DFT results

Q: What does r²SCAN+rVV10//rev-vdW-DF2 give for CH3CH2CH2 adsorbed on the Al/Cu-terminated (101) surface of θ-CuAl2 (remark: the same calculation in rev-vdW-DF2 missed its lab check)?
A: The formation energy ΔEf with respect to gaseous CH4 and H2 is 1.58 eV.

Task: estimate the r²SCAN+rVV10//rev-vdW-DF2 result for Ni(CH2CHCH2)Cp adsorbed on Ni/Si-terminated NiSi(111) precovered with 4.3 I per nm² (simulation cell of 1.16 nm² in the surface plane) (remark: the same calculation in rev-vdW-DF2 missed its lab check on clean surfaces).
Answer: formation energy with respect to gas-phase allyl(cyclopentadienyl)nickel -0.99 eV

Q: What does r2SCAN meta-GGA give for C interstitial near the amorphous HfO2/amorphous InGaZn4O7 interface (4.3 Å into the amorphous HfO2 from interface 1, bonded to 3 O at charge +4, bonded to 1 Hf + 2 O at charge +2, Fermi level at the VBM of amorphous InGaZn4O7, against graphite) (remark: one site in one model; not converged with the cell's size; not checked against measurements)?
A: The ΔEf, charge state +2 is -0.92 eV.

Q: What does HSE06 hybrid DFT give for interstitial In near the interface of a-SiO2 on a-InGaZnO4 (interface model 2) (5.1 Å into the amorphous InGaZnO4 from interface 1, bonded to 5 O at charge +3, Fermi level at the VBM of amorphous InGaZnO4, against tetragonal In) (remark: one site in one model; includes a wider rearrangement of the stack; the defect moves or rebonds away from this site; not converged with the cell's size; an unsure charge correction; a hybrid's energy for a metal is a doubtful reference; not checked against measurements)?
A: The ΔEf, charge state +3 is -6.98 eV.

Q: What does RPBE//rev-vdW-DF2 give for BH2 adsorbed on the (211) surface of rhodium precovered with 1.7 hfac per nm² (1.78 nm² cell, hfac: hexafluoroacetylacetonate) (remark: the same calculation in rev-vdW-DF2 missed its lab check on clean surfaces; the layer has a lower arrangement that the search missed; the search may have missed a lower arrangement of the layer)?
A: The formation energy ΔEf with respect to gaseous BH3 and H2 is -1.82 eV.

Q: What does optB88-vdW//rev-vdW-DF2 give for Al(CH3CH(CH2)CH3)(dmap) adsorbed on Al-terminated NiAl(100) (dmap: 1-dimethylamino-2-propoxide) (remark: the same calculation in rev-vdW-DF2 missed its lab check)?
A: The formation energy with Al(s), CH4(g), H2O(g), NH3(g) and H2(g) as reference species is 2.99 eV.

Task: estimate the r2SCAN meta-GGA result for Zr on Si's site near the interface of Hf0.5Zr0.5O2/SiO2 on Si(001) (0.6 Å into the amorphous Hf0.5Zr0.5O2 from interface 3, the second interface of SiO2 with Hf0.5Zr0.5O2, at a site bonded to 4 O, Fermi level at the VBM of Si, against hcp Zr and Si) (remark: one site in one model; not checked against measurements).
Answer: ΔEf, charge state 0 -0.60 eV

Task: estimate the RPBE//rev-vdW-DF2 result for C2H5 adsorbed on Ru(0001) precovered with 2,3-dimethylbutadiene at 1.3 molecules per nm² (1.59 nm² cell, dmbd: 2,3-dimethylbutadiene) (remark: the same calculation in rev-vdW-DF2 missed its lab check on clean surfaces).
Answer: formation energy ΔEf with respect to gaseous CH4 and H2 1.82 eV

Task: estimate the r2SCAN meta-GGA result for N_i near the SiO2/Si3N4 interface (interface 1, depth 5.9 Å (a-Si3N4), coordinated by 3 Si at charge +1 and by 3 Si at charge -1, EF = a-Si3N4 VBM, N2 reference molecules) (remark: one site in one model; not checked against measurements).
Answer: ΔEf, charge state 0 1.59 eV and ΔEf, charge state -1 2.55 eV

Task: estimate the rev-vdW-DF2 result for atomically adsorbed hydrogen on CH3-covered NbSi2(10-12) (Si-terminated, initial CH3 coverage 7.8/nm²) (simulation cell of 1.53 nm² in the surface plane) (remark: this method missed its lab check on clean surfaces; the surface itself rearranges; may include a further rebuilding of the surface).
Answer: E_f [reference species: H2(g)] -0.51 eV and change in E_ads with respect to the pristine surface (positive = less strongly bound) -0.06 eV

Q: What does HSE06 hybrid DFT give for chlorine substituting for oxygen in amorphous gallium zinc oxide with Ga:Zn = 1:1 (O site, d(O–Ga) = 1.86, 1.87 Å and d(O–Zn) = 1.93 Å in the pristine structure, EF = E_CBM, chemical potentials from ½Cl2 and ½O2) (remark: a learned potential made the glass; not checked against measurements; one site in one model)?
A: The ΔEf (charge +1) is 1.89 eV.

Q: What does HISS give for H interstitial near the interface of a-SiO2 and the (010) face of β-phase Ga2O3 (0.6 Å into the amorphous SiO2 from interface 2, bonded to 1 O at charge +1, bonded to 1 Ga at charge -1, Fermi level at the VBM of β-Ga2O3, against H2 molecules) (remark: one site in one model; not checked against measurements)?
A: The ΔEf, charge state +1 is -5.05 eV, the ΔEf, charge state 0 is 2.13 eV and the ΔEf, charge state -1 is 4.32 eV.

Q: What does optB88-vdW//rev-vdW-DF2 give for NH2 adsorbed on Mo(321) already carrying 12.6 NH adsorbates per square nanometre (simulation cell of 1.11 nm² in the surface plane) (remark: the same calculation in rev-vdW-DF2 missed its lab check on clean surfaces)?
A: The formation energy ΔEf with respect to gaseous NH3 and H2 is -1.61 eV and the change in E_ads with respect to the pristine surface (positive = less strongly bound) is 0.14 eV.

Task: estimate the rev-vdW-DF2 result for atomic H adsorbed on Ir(211) precovered with 5.5 H per nm² (1.09 nm² cell) (remark: this method missed its lab check on clean surfaces).
Answer: E_f [reference species: H2(g)] -0.43 eV and change in E_ads with respect to the pristine surface (positive = less strongly bound) 0.33 eV

Task: estimate the r2SCAN meta-GGA result for a vacant Si site near the boundary between Al2O3 and a Si(001) substrate (interface 1 (upper (001) face of Si, against Al2O3), 4.6 Å into the Si, site coordinated by 4 Si, EF at VBM of Si, Si reference) (remark: one site in one model; a nearby site is lower; a lower state of another sort isn't counted; not checked against measurements).
Answer: ΔEf, charge state +2 3.71 eV

Q: What does r2SCAN meta-GGA give for O interstitial near the polar-face interfaces of SiO2 on 4H-SiC, model 3 (0.3 Å into the 4H-SiC from interface 1, the Si face, (0001), of 4H-SiC against SiO2, bonded to 2 Si at charge 0, bonded to 2 Si at charge -2, Fermi level at the VBM of 4H-SiC, against O2 molecules) (remark: one site in one model; its depth differs with its charge; not checked against measurements)?
A: The ΔEf, charge state -1 is 2.17 eV and the ΔEf, charge state -2 is 2.97 eV.

Q: What does rev-vdW-DF2 give for the Mo(NH3)I3 adsorbate on the mixed molybdenum/nitrogen termination of beta-Mo2N(001) (remark: this method missed its lab check; close to its periodic image, so may depend on the cell's size; some starts fell apart, so it may be short-lived)?
A: The E_form using solid Mo and HI, NH3 and H2 gases as references is -5.82 eV.

Q: What does r2SCAN meta-GGA give for interstitial O in amorphous In-Ga-Zn oxide (In:Ga:Zn = 3:2:1) (at a site where it rests at charge 0 as a peroxide ion, with O bonded to In at 2.13 Å, In at 2.27 Å, and O bonded to In at 2.23 Å, In at 2.25 Å, In at 2.34 Å, Fermi level at the conduction band minimum, against ½O2) (remark: a learned potential made the glass; not checked against measurements, and a related check on crystals missed; a single hole may be bound too weakly; one site in one model)?
A: The ΔEf (charge -1) is 0.18 eV.

Q: What does r2SCAN meta-GGA give for interstitial O near the interface of Al2O3 on GaN(0001) (0.2 Å into the amorphous Al2O3 from interface 2, the N face, (000-1), of GaN against Al2O3, bonded to 3 Al at charge 0, bonded to 4 Al at charge -2, Fermi level at the VBM of GaN, against O2 molecules) (remark: one site in one model; the defect moves or rebonds away from this site; not checked against measurements)?
A: The ΔEf, charge state 0 is -0.17 eV.

Task: estimate the optB88-vdW//rev-vdW-DF2 result for Al(CH3CH(CH2)CH3) adspecies on the (110) surface of Al/Ru-terminated RuAl (remark: the same calculation in rev-vdW-DF2 missed its lab check).
Answer: formation energy relative to Al(s), CH4(g) and H2(g) 0.72 eV

Q: What does rev-vdW-DF2 give for CH3CH surface species on a Ni2Al3(10-11) slab with aluminum termination (remark: this method missed its lab check)?
A: The formation energy ΔEf with respect to gaseous CH4 and H2 is 0.91 eV.

Q: What does HISS give for Ga substituting for Si near the SiO2/Al0.25Ga0.75N interfaces on both polar faces (5.8 Å into the amorphous SiO2 from interface 2, the N face, (000-1), of Al0.25Ga0.75N against SiO2, at a site bonded to 4 O, Fermi level at the VBM of Al0.25Ga0.75N, against α-Ga and Si) (remark: one site in one model; includes a wider rearrangement of the stack; a hybrid's energy for a metal is a doubtful reference; not checked against measurements)?
A: The ΔEf, charge state +1 is 4.54 eV.

Q: What does HSE06 hybrid DFT give for interstitial O near the interfaces of the HfO2/SiO2 stack on Si(110) (2.3 Å into the amorphous HfO2 from interface 3, the second interface of SiO2 with HfO2, bonded to 3 Hf + 1 O at charge 0, bonded to 2 Hf at charge -2, Fermi level at the VBM of Si, against O2 molecules) (remark: one site in one model; not checked against measurements)?
A: The ΔEf, charge state 0 is 0.85 eV.

Q: What does RPBE//rev-vdW-DF2 give for Co(acac) adsorbed on Co/Si-terminated CoSi2(110) (acac: acetylacetonate) (remark: the same calculation in rev-vdW-DF2 missed its lab check)?
A: The E_form using solid Co and CH4, H2O and H2 gases as references is 5.42 eV.

Task: estimate the HSE06 hybrid DFT result for interstitial hydrogen near the interface of SiO2 with Si0.5Ge0.5(001) pseudomorphically strained to Si (0.9 Å into the amorphous SiO2 from interface 2, bonded to 1 O at charge +1, bonded to 1 Si at charge -1, Fermi level at the VBM of Si0.5Ge0.5, against H2 molecules) (remark: one site in one model; not checked against measurements).
Answer: ΔEf, charge state +1 1.02 eV and ΔEf, charge state -1 1.72 eV

Task: estimate the r²SCAN+rVV10//rev-vdW-DF2 result for Al(N(CH3)2)3I adsorbed on Al-terminated D0₂₃-ZrAl3(110) (remark: the same calculation in rev-vdW-DF2 missed its lab check).
Answer: formation energy with Al(s), CH4(g), NH3(g), HI(g) and H2(g) as reference species 1.29 eV

Task: estimate the HSE06 hybrid DFT result for a Ga vacancy near the Al2SiO5/GaN(0001) interface (3.5 Å from interface 1 on the GaN side, GaN (0001) (Ga face) meets Al2SiO5, 4 N bonded site, EF − E_VBM(GaN) = 0, elemental reference α-Ga) (remark: one site in one model; the defect moves or rebonds away from this site; includes a wider rearrangement of the stack; not converged with the cell's size; an unsure charge correction; a hybrid's energy for a metal is a doubtful reference; not checked against measurements).
Answer: ΔEf, charge state +4 0.88 eV

Q: What does HISS give for O-site N near the a-HfO2/a-InGa3Zn2O8 interface (2.3 Å into the amorphous InGa3Zn2O8 from interface 1, at a site bonded to 2 Ga + 1 In, Fermi level at the VBM of amorphous InGa3Zn2O8, against N2 molecules and O2 molecules) (remark: one site in one model; includes a wider rearrangement of the stack; not converged with the cell's size; its depth differs with its charge; not checked against measurements)?
A: The ΔEf, charge state +5 is -8.45 eV and the ΔEf, charge state +4 is -7.10 eV.

Task: estimate the optB88-vdW//rev-vdW-DF2 result for CH2CHCH adsorbed on Al/Cu-terminated η2-CuAl(001) (axes b < c < a) (remark: the same calculation in rev-vdW-DF2 missed its lab check).
Answer: formation energy ΔEf with respect to gaseous CH4 and H2 2.49 eV

Task: estimate the HISS result for interstitial H in the Al2O3/Ge(001) interface region (2.2 Å into the amorphous Al2O3 from interface 2, the lower (001) face of Ge against Al2O3, bonded to 1 O at charge +1, bonded to 1 O at charge -1, Fermi level at the VBM of Ge, against H2 molecules) (remark: one site in one model; not checked against measurements).
Answer: ΔEf, charge state +1 -1.21 eV

Task: estimate the RPBE//rev-vdW-DF2 result for PF(ads) on the mixed Mo–Si termination of tetragonal MoSi2(110) (remark: the same calculation in rev-vdW-DF2 missed its lab check).
Answer: formation energy w.r.t. HF(g) + PH3(g) + H2(g) -0.89 eV

Task: estimate the HSE06 hybrid DFT result for interstitial O near the interface of HfO2 on Ge(001) (0.5 Å into the Ge from interface 1, the upper (001) face of Ge against HfO2, bonded to 2 Ge at charge +2, bonded to 1 Ge + 1 Hf at charge -2, Fermi level at the VBM of Ge, against O2 molecules) (remark: one site in one model; includes a wider rearrangement of the stack; not converged with the cell's size; not checked against measurements).
Answer: ΔEf, charge state +1 -3.02 eV and ΔEf, charge state 0 -3.05 eV